Calculated properties

When Ca2SbCl [I41/amd] is calculated with diffusion Monte Carlo on cohesion (with LDA's fixed nodes), the atomisation energy per atom calculated with diffusion QMC is 3.59 eV/atom.
We ran DD-r2SCANH with spin-orbit coupling on HfZr2O6 [C2/c] and found that its theoretical bandgap energy is 6.59 eV.
We ran DFT-r2SCAN on SrGdAu2Ge2 [P-3m1] and found that its bulk modulus K is 73 GPa.
We ran DFT-r2SCAN on V3AlB2 [Pmmn] and found that its maximum on-site magnetic moment is 0.77 μB, its spontaneous magnetization is 0.00 T, its magnitude of the spin polarisation P at the Fermi energy is 0.0 % and its energetic preference for ferromagnetism over the lowest-lying alternative ordering is 0.0 meV per magnetic atom.
We ran DFT-r2SCAN on Ni2TiAl [Fm-3m] and found that its calculated density is 6.39 g/cm^3, its E_coh is 5.03 eV/atom and its electronic density of states at the Fermi level N(EF) is 0.83 per eV per atom. In the lab, it shows a density of 6.38 g/cm³ (DO3).
We ran DFT-HSE06 on LiPmF4 [I41/a] (remark: 4f levels left out) and found that its theoretical bandgap energy is 10.21 eV.
When NiFeP2S6 [C2] is calculated with r2SCAN+rVV10, the calculated density is 3.23 g/cm^3, the energy relative to competing phases is 8 meV per atom and the E_coh is 3.96 eV/atom.
When Ba4TiP4 [P-43n] is calculated with DFT-r2SCAN (remark: without LO-TO splitting), the highest phonon wavenumber at q = 0 (without LO–TO splitting) is 384 cm⁻¹.